[DFT-HSE06] calcium molybdate (CaMoO4) (space group I41/amd), (110) surface, film thickness 5.2 Å: average nearest-neighbor distance = 1.842 Å, film thickness measured between the outermost atomic centers = 4.642 Å, min. internuclear distance = 1.740 Å
[DFT-r2SCAN] AsHf6Sb2 (space group P-62m), (10-10) surface, film thickness 12.9 Å: average nearest-neighbor distance = 2.786 Å, film thickness measured between the outermost atomic centers = 11.11 Å, min. internuclear distance = 2.671 Å
[DFT-r2SCAN] In4GaAs2Sb3 (space group I-4m2), (100) surface, 4.4 Å film: average nearest-neighbor distance = 2.650 Å, film thickness measured between the outermost atomic centers = 3.399 Å, min. internuclear distance = 2.391 Å
[DFT-r2SCAN] CaNi2Ga (space group P63/mmc), (10-10) surface, 10.6 Å film: average nearest-neighbor distance = 2.463 Å, film thickness measured between the outermost atomic centers = 9.155 Å, min. internuclear distance = 2.318 Å